Simulation summary

crystal	case	functional	remark	result
an isolated pair of neutral Se and Kr atoms	lowest electronic state found, relative to the separate atoms	scalar-relativistic LDA	not checked against measurements	interatomic potential energy U(r) at r = 1.3 Å 45.36 eV; interatomic potential energy U(r) at r = 1.4 Å 29.80 eV; interatomic potential energy U(r) at r = 1.5 Å 19.38 eV; interatomic potential energy U(r) at r = 1.6 Å 12.46 eV; interatomic potential energy U(r) at r = 1.8 Å 4.910 eV; interatomic potential energy U(r) at r = 2 Å 1.770 eV
an isolated pair of neutral Cl and Ga atoms	lowest electronic state found, relative to the separate atoms	scalar-relativistic ωB97M-V	not checked against measurements	interatomic potential energy U(r) at r = 0.2 Å 9907.4 eV; interatomic potential energy U(r) at r = 0.25 Å 6138.7 eV; interatomic potential energy U(r) at r = 0.3 Å 3955.7 eV; interatomic potential energy U(r) at r = 0.35 Å 2669.9 eV; interatomic potential energy U(r) at r = 0.4 Å 1884.1 eV; interatomic potential energy U(r) at r = 0.45 Å 1379.8 eV
an isolated pair of neutral Ar and Sb atoms	lowest electronic state found, relative to the separate atoms	scalar-relativistic MP2	not checked against measurements	interatomic potential energy U(r) at r = 0.9 Å 237.8 eV; interatomic potential energy U(r) at r = 1 Å 161.4 eV; interatomic potential energy U(r) at r = 1.1 Å 111.7 eV; interatomic potential energy U(r) at r = 1.2 Å 77.58 eV; interatomic potential energy U(r) at r = 1.3 Å 53.72 eV; interatomic potential energy U(r) at r = 1.4 Å 37.09 eV
an isolated pair of neutral He and Re atoms	lowest electronic state found, relative to the separate atoms	scalar-relativistic CCSD(T)	not checked against measurements	interatomic potential energy U(r) at r = 0.4 Å 481.4 eV; interatomic potential energy U(r) at r = 0.45 Å 347.3 eV; interatomic potential energy U(r) at r = 0.5 Å 254.2 eV
free pair of neutral nitrogen and bismuth atoms	lowest electronic state found, relative to the separated-atom limit	scalar-relativistic r2SCAN	not checked against measurements; lacks spin-orbit coupling, which matters here	interatomic potential energy U(r) at r = 0.8 Å 193.5 eV; interatomic potential energy U(r) at r = 0.9 Å 121.7 eV; interatomic potential energy U(r) at r = 1 Å 77.52 eV; interatomic potential energy U(r) at r = 1.1 Å 48.58 eV; interatomic potential energy U(r) at r = 1.2 Å 29.03 eV; interatomic potential energy U(r) at r = 1.3 Å 16.28 eV
free pair of neutral niobium and hafnium atoms	lowest electronic state found, relative to the separated-atom limit	scalar-relativistic LDA	not checked against measurements	interatomic potential energy U(r) at r = 0.35 Å 9895.7 eV; interatomic potential energy U(r) at r = 0.4 Å 6777.0 eV; interatomic potential energy U(r) at r = 0.45 Å 4755.7 eV; interatomic potential energy U(r) at r = 0.5 Å 3354.0 eV; interatomic potential energy U(r) at r = 0.6 Å 1747.8 eV; interatomic potential energy U(r) at r = 0.7 Å 986.5 eV
an isolated pair of neutral Al and Nb atoms	lowest electronic state found, relative to the separate atoms	scalar-relativistic PBE0	not checked against measurements	interatomic potential energy U(r) at r = 1.1 Å 68.03 eV; interatomic potential energy U(r) at r = 1.2 Å 44.11 eV; interatomic potential energy U(r) at r = 1.3 Å 28.69 eV; interatomic potential energy U(r) at r = 1.4 Å 18.84 eV; interatomic potential energy U(r) at r = 1.5 Å 12.20 eV; interatomic potential energy U(r) at r = 1.6 Å 7.697 eV
an isolated pair of neutral Ar and Ti atoms	lowest electronic state found, relative to the separate atoms	scalar-relativistic MP2	not checked against measurements	interatomic potential energy U(r) at r = 1.2 Å 39.64 eV; interatomic potential energy U(r) at r = 1.3 Å 27.43 eV; interatomic potential energy U(r) at r = 1.4 Å 19.00 eV; interatomic potential energy U(r) at r = 1.5 Å 13.34 eV; interatomic potential energy U(r) at r = 1.6 Å 9.352 eV; interatomic potential energy U(r) at r = 1.8 Å 4.515 eV
free pair of neutral zirconium and rhodium atoms	lowest electronic state found, relative to the separated-atom limit	scalar-relativistic MP2	not checked against measurements	interatomic potential energy U(r) at r = 0.45 Å 3614.1 eV; interatomic potential energy U(r) at r = 0.5 Å 2610.3 eV; interatomic potential energy U(r) at r = 0.6 Å 1475.7 eV; interatomic potential energy U(r) at r = 0.7 Å 880.4 eV; interatomic potential energy U(r) at r = 0.8 Å 523.3 eV; interatomic potential energy U(r) at r = 0.9 Å 306.6 eV
an isolated pair of neutral Nb and Re atoms	lowest electronic state found, relative to the separate atoms	scalar-relativistic r2SCAN	not checked against measurements	interatomic potential energy U(r) at r = 0.35 Å 10311.2 eV; interatomic potential energy U(r) at r = 0.4 Å 7074.5 eV; interatomic potential energy U(r) at r = 0.45 Å 4953.4 eV; interatomic potential energy U(r) at r = 0.5 Å 3489.9 eV; interatomic potential energy U(r) at r = 0.6 Å 1848.8 eV; interatomic potential energy U(r) at r = 0.7 Å 1056.3 eV
an isolated pair of neutral N and Zr atoms	lowest electronic state found, relative to the separate atoms	scalar-relativistic LDA	not checked against measurements	interatomic potential energy U(r) at r = 0.45 Å 797.9 eV; interatomic potential energy U(r) at r = 0.5 Å 592.2 eV; interatomic potential energy U(r) at r = 0.6 Å 341.1 eV; interatomic potential energy U(r) at r = 0.7 Å 197.6 eV; interatomic potential energy U(r) at r = 0.8 Å 112.6 eV; interatomic potential energy U(r) at r = 0.9 Å 61.98 eV
free pair of neutral helium and selenium atoms	lowest electronic state found, relative to the separated-atom limit	scalar-relativistic ωB97M-V	not checked against measurements	interatomic potential energy U(r) at r = 0.3 Å 569.0 eV; interatomic potential energy U(r) at r = 0.35 Å 397.7 eV; interatomic potential energy U(r) at r = 0.4 Å 290.2 eV; interatomic potential energy U(r) at r = 0.45 Å 217.5 eV; interatomic potential energy U(r) at r = 0.5 Å 165.2 eV; interatomic potential energy U(r) at r = 0.6 Å 96.11 eV
free pair of neutral silver and thallium atoms	lowest electronic state found, relative to the separated-atom limit	scalar-relativistic Hartree-Fock	not checked against measurements; lacks spin-orbit coupling, which matters here	interatomic potential energy U(r) at r = 2 Å 4.783 eV; interatomic potential energy U(r) at r = 2.2 Å 1.731 eV; interatomic potential energy U(r) at r = 2.4 Å 0.366 eV
free pair of neutral sodium and silicon atoms	lowest electronic state found, relative to the separated-atom limit	scalar-relativistic CCSD(T)	not checked against measurements	interatomic potential energy U(r) at r = 0.8 Å 94.65 eV; interatomic potential energy U(r) at r = 0.9 Å 58.69 eV; interatomic potential energy U(r) at r = 1 Å 38.12 eV; interatomic potential energy U(r) at r = 1.1 Å 25.90 eV; interatomic potential energy U(r) at r = 1.2 Å 18.30 eV; interatomic potential energy U(r) at r = 1.3 Å 13.29 eV
an isolated pair of neutral Ba and Pb atoms	lowest electronic state found, relative to the separate atoms	scalar-relativistic r2SCAN	not checked against measurements; lacks spin-orbit coupling, which matters here	interatomic potential energy U(r) at r = 2 Å 8.433 eV; interatomic potential energy U(r) at r = 2.2 Å 3.310 eV; interatomic potential energy U(r) at r = 2.4 Å 0.863 eV; interatomic potential energy U(r) at r = 2.6 Å -0.497 eV; interatomic potential energy U(r) at r = 2.8 Å -1.175 eV
free pair of neutral oxygen and sulfur atoms	lowest electronic state found, relative to the separated-atom limit	scalar-relativistic ωB97M-V	not checked against measurements	interatomic potential energy U(r) at r = 0.35 Å 864.8 eV; interatomic potential energy U(r) at r = 0.4 Å 615.4 eV; interatomic potential energy U(r) at r = 0.45 Å 453.4 eV; interatomic potential energy U(r) at r = 0.5 Å 344.8 eV; interatomic potential energy U(r) at r = 0.6 Å 213.3 eV; interatomic potential energy U(r) at r = 0.7 Å 123.8 eV
free pair of neutral sodium and lanthanum atoms	lowest electronic state found, relative to the separated-atom limit	scalar-relativistic MP2	not checked against measurements	interatomic potential energy U(r) at r = 1.1 Å 73.81 eV; interatomic potential energy U(r) at r = 1.2 Å 53.01 eV; interatomic potential energy U(r) at r = 1.3 Å 38.65 eV; interatomic potential energy U(r) at r = 1.4 Å 28.28 eV; interatomic potential energy U(r) at r = 1.5 Å 20.58 eV; interatomic potential energy U(r) at r = 1.6 Å 14.66 eV
free pair of neutral zinc and tin atoms	lowest electronic state found, relative to the separated-atom limit	scalar-relativistic PBE0	not checked against measurements	interatomic potential energy U(r) at r = 1.3 Å 42.72 eV; interatomic potential energy U(r) at r = 1.4 Å 27.62 eV; interatomic potential energy U(r) at r = 1.5 Å 17.92 eV; interatomic potential energy U(r) at r = 1.6 Å 11.58 eV; interatomic potential energy U(r) at r = 1.8 Å 4.537 eV; interatomic potential energy U(r) at r = 2 Å 1.364 eV
free pair of neutral vanadium and mercury atoms	lowest electronic state found, relative to the separated-atom limit	scalar-relativistic r2SCAN	not checked against measurements; r2SCAN's free V atom has a configuration that isn't the lowest in CCSD(T)	interatomic potential energy U(r) at r = 1.6 Å 14.81 eV; interatomic potential energy U(r) at r = 1.8 Å 6.507 eV; interatomic potential energy U(r) at r = 2 Å 2.638 eV; interatomic potential energy U(r) at r = 2.2 Å 0.849 eV; interatomic potential energy U(r) at r = 2.4 Å 0.006 eV; interatomic potential energy U(r) at r = 2.6 Å -0.323 eV
free pair of neutral cesium and rhenium atoms	lowest electronic state found, relative to the separated-atom limit	scalar-relativistic LDA	not checked against measurements; lacks spin-orbit coupling, which matters here	interatomic potential energy U(r) at r = 1.2 Å 134.7 eV; interatomic potential energy U(r) at r = 1.3 Å 87.93 eV; interatomic potential energy U(r) at r = 1.4 Å 57.43 eV; interatomic potential energy U(r) at r = 1.5 Å 37.60 eV; interatomic potential energy U(r) at r = 1.6 Å 24.26 eV; interatomic potential energy U(r) at r = 1.8 Å 9.174 eV
free pair of neutral titanium and copper atoms	lowest electronic state found, relative to the separated-atom limit	scalar-relativistic LDA	not checked against measurements	interatomic potential energy U(r) at r = 1.8 Å -1.114 eV; interatomic potential energy U(r) at r = 2 Å -2.294 eV
free pair of neutral neon and gallium atoms	lowest electronic state found, relative to the separated-atom limit	scalar-relativistic r2SCAN	not checked against measurements	interatomic potential energy U(r) at r = 1 Å 48.61 eV; interatomic potential energy U(r) at r = 1.1 Å 29.53 eV; interatomic potential energy U(r) at r = 1.2 Å 18.25 eV; interatomic potential energy U(r) at r = 1.3 Å 11.53 eV; interatomic potential energy U(r) at r = 1.4 Å 7.454 eV; interatomic potential energy U(r) at r = 1.5 Å 4.929 eV
free pair of neutral silicon and cadmium atoms	lowest electronic state found, relative to the separated-atom limit	scalar-relativistic ωB97M-V	not checked against measurements	interatomic potential energy U(r) at r = 0.2 Å 11874.1 eV; interatomic potential energy U(r) at r = 0.25 Å 7301.7 eV; interatomic potential energy U(r) at r = 0.3 Å 4843.9 eV; interatomic potential energy U(r) at r = 0.35 Å 3374.2 eV; interatomic potential energy U(r) at r = 0.4 Å 2378.0 eV; interatomic potential energy U(r) at r = 0.45 Å 1705.0 eV
an isolated pair of neutral Mn and Ag atoms	lowest electronic state found, relative to the separate atoms	scalar-relativistic PBE0	not checked against measurements	interatomic potential energy U(r) at r = 2 Å 0.809 eV; interatomic potential energy U(r) at r = 2.2 Å -0.429 eV; interatomic potential energy U(r) at r = 2.4 Å -0.907 eV